Computed values

| formula | symmetry | case | theory | b* value | metric chroma (C*) | α_sol (flat surface) [%] | visible light transmittance of a film 10 nm thick [%] | hyperbolic bandwidth [eV] | variation of reflectance R with polarisation at 633 nm [points] |
|---|---|---|---|---|---|---|---|---|---|
| TiTaOs₂ | Fm3̄m, #225 | wavelength: 633, thickness: 10 | r2SCAN | -7 | 7 | 45 | 16 | 0.00 | 0 |
| Ho₅Tl₂Sb₂ | Cmce, #64 | wavelength: 633, thickness: 10 | PBEsol | 0.0 | 0.0 | 51 | 33 | 0.00 | 7 |